Calculated properties

Q: What does r²SCAN+U shifted to the HSE06 gap give for cubic KMnF3?
A: The direct absorption onset at α = 10 μm⁻¹ is 7.75 eV, the direct-transition absorption coefficient α(589 nm) is 0.00 per μm and the maximum theoretical PV efficiency for a 0.5-micrometer-thick absorber (direct absorption only) is 0.0 %.

Task: estimate the r²SCAN+rVV10 shifted to the HSE06 gap result for Br6 Cs1 Cu1 Y1 in P1.
Answer: calculated absorption onset relative to the band gap 0.16 eV, direct absorption onset at α = 10 μm⁻¹ 2.47 eV, direct-transition absorption coefficient α(589 nm) 2.1 per μm and maximum theoretical PV efficiency for a 0.5-micrometer-thick absorber (direct absorption only) 18.9 %

Task: estimate the DFT-r2SCAN result for Ga1 Pt6 Zn1 in P4/mmm.
Answer: absorptive part ε2 of the interband dielectric function averaged from 800 to 2500 nm 29

Q: What does DFT-r2SCAN give for Ge6 Ir4 Y1 in I-42m?
A: The V/N is 17.8 A^3/atom.

Task: estimate the DFT-r2SCAN result for Ag5 Se4 Sr1 in Immm.
Answer: ratio of absorption cross-section to particle volume for a small sphere suspended in water at wavelengths of 400 to 700 nm 7.2 μm²/μm³ and ratio of absorption cross-section to particle volume for a small sphere suspended in water at wavelengths of 700 to 1350 nm 11 μm²/μm³

Q: What does r²SCAN+U shifted to the HSE06 gap give for NaNdFeWO6 in P21 (remark: 4f levels left out)?
A: The calculated absorption onset relative to the band gap is 0.07 eV, the direct absorption onset at α = 10 μm⁻¹ is 2.88 eV, the direct-transition absorption coefficient α(589 nm) is 0.00 per μm and the maximum theoretical PV efficiency for a 0.5-micrometer-thick absorber (direct absorption only) is 10.4 %.

Q: What does DFT-r2SCAN give for chalcopyrite AgGaSe2?
A: The electric field gradient Vzz at Se is -18.8 ×10²¹ V/m² and the asymmetry parameter η of the Se EFG tensor is 0.79.

Task: estimate the r²SCAN shifted to the HSE06 gap result for B4 Eu1 O12 Sc3 in C2/c.
Answer: calculated absorption onset relative to the band gap 0.00 eV, direct absorption onset at α = 10 μm⁻¹ 2.56 eV, direct-transition absorption coefficient α(589 nm) 0.00 per μm and maximum theoretical PV efficiency for a 0.5-micrometer-thick absorber (direct absorption only) 12.0 %